GGA-PBE predicts that CaHfTa2O8 (space group P2) (-1.6% strain applied along the [001] axis) (remark: doubtful) has a CBM effective mass of 1.70 mₑ.

DFT-LDA gives BiSb3Se4Te2 (space group R3m) (remark: doubtful: it includes the strain energy of another functional's geometry) an E_f of -0.3 eV per atom.

GGA-PBE gives HfO2 (space group P42/nmc) a total (electronic + ionic) dielectric constant of 135. Measurements on HfO2 (phase not stated) find a static permittivity of 25 (bulk value).

GGA-PBE gives BaSrHf2O6 (space group P4/mmm) (+2% biaxial strain in the (100) plane) a CBM effective mass of 0.57 mₑ.